First-principles data

Crystal  Symmetry  Method  ΔEf [eV per atom]  observed
W3Te4Se2  No. 156  r2SCAN+rVV10  -0.22  -
SnMoO2  No. 13  r2SCAN+U+rVV10  -1.52  -
terbium monosulfide  No. 225  DFT-r2SCAN  -2.30  -
bismuth(III) selenide  No. 164  r2SCAN+rVV10  -0.43  Bi2Se3 (tetradymite type, R-3m): formation enthalpy -140 kJ/mol (273 K)
NdCrOSe2  No. 12  DFT-r2SCAN  -2.09  -
aluminum arsenite  No. 148  r2SCAN+rVV10  -2.34  -
GaGeAsSe  No. 156  r2SCAN+rVV10  -0.35  -
Sr4CuZnW2O12  No. 83  DFT-r2SCAN  -2.60  -
TaNiTe2  No. 53  r2SCAN+rVV10  -0.42  -
BaMnN3  No. 63  DFT-r2SCAN  -0.65  -
rock-salt europium telluride  -  r2SCAN+rVV10  -1.97  formation enthalpy -389.9 kJ/mol
Bi2Sb2Te3Se3  R3m  r2SCAN+rVV10  -0.29  -
Na4IrO4  No. 87  DFT-r2SCAN  -1.44  -
MgFeSi2O6  No. 15  r2SCAN+U  -2.80  MgFeSi2O6 (hypersthene, Pbca): formation enthalpy -658.6 kcal/mol
CaGaP  No. 62  DFT-r2SCAN  -0.94  -
barite-type europium(II) sulfate  -  DFT-r2SCAN  -2.35  -